{"compound": "α-Al2O3 (0001) (hydroxylated, bridging OH: 15.3 nm⁻²)", "system": "surface O atom (bonded to H and 2 Al, and to Al of the adsorbate; donating 2 H bonds to O; 0.1 Å above the adsorbate-free surface's top heavy atom) beside the adsorbed product of the step O-H* + AlH3(NEtMe2) → O-AlH2(NEtMe2)* + H2, adsorption density 0.73 nm⁻²", "method": "r2SCAN+rVV10", "remark": "the product may have lower forms", "O–H bond length [Å]": 0.98, "O-Al bond length (min) [Å]": 1.86, "length of the longest oxygen–aluminum bond [Å]": 2.05, "O(surface)-Al(adsorbate) bond distance [Å]": 2.02, "shortest donated H-bond distance d(H···O) [Å]": 1.90}
{"compound": "(-111)-oriented monoclinic HfO2 with a hydroxylated surface holding 2.3 terminal OH, 2.3 bridged OH and 2.3 H2O per square nanometre", "system": "O atom (bonded to H and C; accepting an H bond from O, donating 2 H bonds to O) of intact adsorbed acetylacetone (enol), adsorption density 0.76 nm⁻²", "method": "r2SCAN+rVV10", "remark": "at best metastable, as a reacted form is lower", "O–H bond length [Å]": 1.00, "O–C bond length [Å]": 1.32, "H···A contact length of the accepted hydrogen bond (D = O) [Å]": 1.90, "shortest donated H-bond distance d(H···O) [Å]": 1.77, "height above the topmost non-hydrogen atom of the adsorbate-free surface [Å]": 1.5}